compound & space group & functional & highest infrared-active longitudinal optical mode frequency [cm⁻¹] \\
\hline
Y(CN2)F & P21/m & r²SCAN & 2248 \\
silicon(IV) selenide & I4/mcm, No. 140 & r2SCAN and r2SCAN+rVV10 & 468 \\
scandium oxysulphide & P$\bar{3}$m1, No. 164 & r²SCAN & 627 \\
Mn(SeO$_4$)$_2$ & C2/m, No. 12 & r2SCAN+rVV10 and HSE06 & 1036 \\
Ba$_4$TeS$_3$ & Cmmm, No. 65 & r2SCAN and r2SCAN+rVV10 & 238 \\
beta-calcium tetraborate & - & r²SCAN & 1345 \\
Mg2In2Te5 & P-3m1 & r2SCAN and r2SCAN+rVV10 & 235 \\
Ag$_2$In$_2$SiSe$_6$ & Cc, No. 9 & r2SCAN and r2SCAN+rVV10 & 463 \\
TlC$_3$H$_2$S & P$\bar{1}$, No. 2 & r²SCAN & 3172 \\
Sr2GaNbO6 & I4/m & r²SCAN & 759 \\
BiCuO2 & P21/m & r2SCAN and r2SCAN+rVV10 & 689 \\
ZnSbF$_7$ & Imma, No. 74 & r²SCAN & 730 \\
FeInGaF$_6$ & C2, No. 5 & r2SCAN+U and HSE06 & 524 \\
Au$_3$F$_8$ & P2$_1$/c, No. 14 & r2SCAN+rVV10 and HSE06 & 635 \\
DyCuS2 & Pnma & r²SCAN & 369 \\
Sn$_3$GeO$_8$ & Immm, No. 71 & r²SCAN & 790 \\